Within revPBE, VTiSi4 in Amm2 is found to have a DOS near E_F (about ±0.2 eV) of 0.499 states/eV per atom.

rock-salt SnAs in Fm-3m (+3.6% [110]/[001] shear strain) was studied in LDA (VWN), where its DOS near E_F (about ±0.2 eV) equals 0.335 states/eV per atom and its Fermi-surface average of v_F equals 14.21 10⁵ m/s.

WC-type NbN (ε = +2% along [0001], all other strain components zero) was studied in LDA+SOC, where its DOS near E_F (about ±0.2 eV) equals 0.110 states/eV per atom.

Within PBE, Pt in Fm-3m (+1.6% biaxial strain in the (001) plane) is found to have a DOS near E_F (about ±0.2 eV) of 1.879 states/eV per atom, a Fermi-surface average of v_F of 4.066 10⁵ m/s, an E_strain of 4.829 meV/atom and a direction-averaged in-plane stress σ_ip (positive for tension) of 3.120 GPa.

Within PBEsol, hcp Ag in P63/mmc (+1.5% biaxial strain in the (11-20) plane, other dimensions held) is found to have a DOS near E_F (about ±0.2 eV) of 0.294 states/eV per atom, a Fermi-surface average of v_F of 12.88 10⁵ m/s, an E_strain of 5.280 meV/atom and a direction-averaged in-plane stress σ_ip (positive for tension) of 3.606 GPa.

Within AM05, Ta3Ti2C5 in C2/m (-1.5% uniaxial strain along [010]) is found to have a DOS near E_F (about ±0.2 eV) of 0.305 states/eV per atom.

Within PBE, Mo3SiC4 in P-43m is found to have a DOS near E_F (about ±0.2 eV) of 0.672 states/eV per atom.

Al2ScLaN4 in R-3m was studied in PBEsol (remark: doubtful), where its DOS near E_F (about ±0.2 eV) equals 0.093 states/eV per atom.

Within PBE, ordered Ta0.2Nb0.8N in Cm (uniaxially strained by -3% along [001]) is found to have a DOS near E_F (about ±0.2 eV) of 0.111 states/eV per atom.

Within PBE, InAuAg2 in Fm-3m is found to have a DOS near E_F (about ±0.2 eV) of 0.285 states/eV per atom and a Fermi-surface average of v_F of 12.73 10⁵ m/s.

Within PBEsol, Ti2TaNbW4 in P2/m (+0.75% uniaxial strain along [100]) is found to have a DOS near E_F (about ±0.2 eV) of 1.139 states/eV per atom, an E_strain of 0.458 meV/atom and a longitudinal stress in uniaxial tension (+) or compression (−) of 1.504 GPa.

Within PBEsol, Pb3Ca in Pm-3m (remark: doubtful) is found to have a DOS near E_F (about ±0.2 eV) of 0.492 states/eV per atom and a Fermi-surface average of v_F of 4.936 10⁵ m/s.